Computed values

Q: What does r2SCAN give for Pb2SiS4 (lead thiosilicate) in Ama2 (remark: without LO-TO splitting)?
A: The maximum zone-center phonon frequency (no LO-TO splitting) is 515 1/cm.